First-principles data

Pt(MeCp)Me3 adsorbed on bare Cu(100) (coverage 0.99 per nm², intact) was studied in rev-vdW-DF2 (remark: partly dissociated, with a bond stretched by over 18%), where its shortest bond from adsorbate Pt to surface Cu equals 2.65 Å.